Calculated properties

crystal; case; theory; remark; result
a-In–Ga–Zn–O with cation ratio In:Ga:Zn = 1:1:2; "O atom (neighbours Ga at 1.91 Å (which has 4 O), Zn at 2.00 Å (4 O), Zn at 2.03 Å (4 O), In at 2.27 Å (4 O); 2.77 Å from the defect) at an O vacancy (charge +1; the missing O was bonded to 1 In and 2 Zn; nearest metals Zn at 2.0 Å, Zn at 2.3 Å, In at 2.3 Å, Ga at 3.3 Å and Ga at 3.5 Å)"; LAK on r²SCAN geometries; "a learned potential made the glass; it may ionize in a larger cell; this form is never the stable one in HSE06"; "local s spin magnetization inside the PAW sphere 0.011 electrons; n_p↑ − n_p↓ within the atomic PAW sphere 0.035 electrons"
hydrogen-decorated oxygen vacancy close to the a-Al₂O₃/bixbyite-In₂O₃(001) interface; 0.0 Å inside the bixbyite In₂O₃ layer, measured from interface 1; HISS; "one site in one model; shallow levels aren't counted; the passivant doesn't stay bonded at the defect; a nearby site is lower; a lower state of another sort isn't counted"; "equilibrium charge state (E_F at the VBM of bixbyite-phase In₂O₃) 3 e; thermodynamically stable charge state q at E_F = E_c of bixbyite In₂O₃ 1 e"
amorphous InGaZnO4 with 6.9 OH per nm²; "I atom (bonded to Si; accepting 2 H bonds from O) of intact adsorbed SiH2I2, coverage 0.86 per nm²"; PBEsol ΔSCF on r²SCAN+rVV10 geometries; "its lab check passed, but had no case like this; one small patch, and a learned potential made the glass; the surface is metastable, as it has a lower form; at best metastable, as a reacted form is lower"; I 3d5/2 core ionization energy (relative to the vacuum level of the surface with no adsorbate, calibrated using one experimental peak) 624.13 eV
amorphous In-Ga-Zn oxide (In:Ga:Zn = 3:1:2); "O atom (bonded to 1 In, 1 Ga and 1 Zn; 3.19 Å from the defect) at an O vacancy (charge 0; the missing O was bonded to 3 In; nearest metals In at 1.3 Å, In at 1.9 Å, In at 2.6 Å, In at 3.6 Å and Zn at 3.8 Å)"; DFT (r2SCAN); "not checked against measurements; a learned potential made the glass; with the core hole its sign may differ"; "initial-state O 1s core-level shift (CLS) from the mean O binding energy in the defect-free film -0.05 eV; defect-induced initial-state shift in the O 1s binding energy of the same atom -0.06 eV"